Simulation summary

Task: estimate the LC-ωPBE-D3(BJ)/SMD//B3LYP-D4 result for the aqueous cleavage of the Si-C bond of Si(OH)2F-CH3 (a cluster model of a low-k organosilicate) by HF (3 further explicit waters, etchant at 1 mol/L, an alternative to the lowest path found, associative path) (remark: this method missed its lab check).
Answer: effective activation Gibbs energy at 25 °C (maximum rise above the lowest preceding minimum, reactants included) 153.8 kJ/mol

Task: estimate the ωB97M-V/SMD//B3LYP-D4 result for rupture of the silicon–oxygen bond of the low-k organosilicate model compound Si(CH₃)(OH)₂-OSi(OH)₃ by the combined action of HF and H₃O⁺ in an aqueous medium (3 further explicit waters, etchant at 1 mol/L, its parts already together, associative path) (remark: this method missed its lab check).
Answer: effective activation Gibbs energy at 25 °C (maximum rise above the lowest preceding minimum, reactants included) 53.9 kJ/mol and log10 of the per-bond transition state theory rate in s⁻¹ at 25 °C with 1 M preformed etchant complex 3.3

Q: What does LC-ωPBE-D3(BJ)/SMD//B3LYP-D4 give for the aqueous cleavage of the Ga-O bond of [Ga(OH)3-OSi(OH)3]⁻ (a cluster model of a silicate of Ga) by HF2⁻ (3 further explicit waters, etchant at 1 mol/L, an alternative to the lowest path found, a path on which the metal first binds the new group) (remark: this method missed its lab check; continuum solvation is poor at so high a charge; the metal has fewer neighbors than in many solids, so may react far more easily than its film; the metal may hold too few waters; ωB97M-V's barriers on metals are below measured ones; forms with a further bridge, which can be much lower, were left out)?
A: The effective activation Gibbs energy at 25 °C (maximum rise above the lowest preceding minimum, reactants included) is 41.7 kJ/mol.

Task: estimate the LC-ωPBE-D3(BJ)/SMD//B3LYP-D4 result for the reaction in which HF₂⁻ cleaves the Hf–N bond of Hf(OH)₃-NHHf(OH)₃, a model fragment of an oxidised hafnium nitride surface, in an aqueous medium (3 further explicit waters, etchant at 1 mol/L, a path on which the metal first binds the new group) (remark: this method missed its lab check; the metal has fewer neighbors than in many solids, so may react far more easily than its film; the metal may hold too few waters; ωB97M-V's barriers on metals are below measured ones; forms with a further bridge, which can be much lower, were left out).
Answer: Gibbs free energy barrier at 25 °C (largest rise from the reactants or any preceding minimum, including off-path minima) 97.9 kJ/mol and log10(k_Eyring/s⁻¹) per bond at 25 °C with 1 mol/L etchant -4.4